amorphous InGaZnO4 of low density (5.53 g/cm³), O atom (bonded to 1 In and 2 Ga; 3.50 Å from the defect) at an O vacancy holding one H (charge +1; as H on metal; the missing O was bonded to 2 In and 1 Ga; nearest metals In at 2.1 Å, In at 2.2 Å, Ga at 2.9 Å, Zn at 3.8 Å and Zn at 4.1 Å) | r2SCAN (remark: not checked against measurements; a learned potential made the glass; without the cell's charged background, about 0.2 eV higher per unit of positive charge; with the core hole its sign may differ) | initial-state O 1s core-level binding energy shift relative to the O average in the defect-free film: 0.07 eV | initial-state contribution to the O 1s binding energy shift, referenced to the same atom with no defect present: -0.06 eV